Formula  Space group  System  Theory  Result
ordered AlTe₀.₂₅Se₀.₅S₀.₂₅  P3m1, #156  substitutional bromine impurity at the selenium site (site 2 of 2), site fraction 1/8  PBE+D3(BJ)  unit-cell parameter a 3.774 angstrom; lattice constant c 16.36 angstrom; average bond length at the dopant site (3 nearest neighbors) 2.722 angstrom; relative change in volume per atom 0.157 %
CoNiSi₄  P4/mmm, #123  substitutional manganese impurity at the nickel site, site fraction 1/4  DFT-PBE  unit-cell parameter a 3.806 angstrom; lattice constant c 5.400 angstrom; average bond length at the dopant site (8 nearest neighbors) 2.327 angstrom; relative change in volume per atom 0.339 %
MgCd₂Te₃  Imm2, #44  -  DFT-PBEsol  unit-cell parameter a 4.592 angstrom; lattice constant b 13.73 angstrom; lattice constant c 6.458 angstrom; density ρ 5.154 g/cm3; mean nearest-neighbor separation 2.794 angstrom; shortest interatomic distance 2.784 angstrom
In₅AlP₆  P-4m2, #115  -  DFT-PBEsol  unit-cell parameter a 4.109 angstrom; lattice constant c 17.40 angstrom
ordered Sn₀.₂₅Si₀.₇₅O₂  C2/m, #12  substitutional antimony impurity at the silicon site (site 1 of 2), site fraction 1/9  DFT-PBE  unit-cell parameter a 8.904 angstrom; lattice constant b 5.808 angstrom; lattice constant c 4.455 angstrom; average bond length at the dopant site (6 nearest neighbors) 2.067 angstrom; relative change in volume per atom 5.805 %
BiSbSeTe₂  P-1, #2  substitutional phosphorus impurity at the selenium site, site fraction 1/6  DFT-PBE  unit-cell parameter a 4.288 angstrom; lattice constant b 7.477 angstrom; lattice constant c 10.67 angstrom; average bond length at the dopant site (3 nearest neighbors) 2.698 angstrom; relative change in volume per atom -3.546 %
zirconium germanate  I-4m2, #119  -  DFT-PBE  unit-cell parameter a 3.860 angstrom; lattice constant c 10.32 angstrom; density ρ 4.919 g/cm3; mean nearest-neighbor separation 1.952 angstrom; shortest interatomic distance 1.909 angstrom
ordered Zr₀.₅Ti₀.₅N  R-3m, #166  substitutional tungsten impurity at the titanium site, site fraction 1/7  DFT-PBE  unit-cell parameter a 3.143 angstrom; lattice constant c 15.29 angstrom; average bond length at the dopant site (6 nearest neighbors) 2.199 angstrom; relative change in volume per atom 0.124 %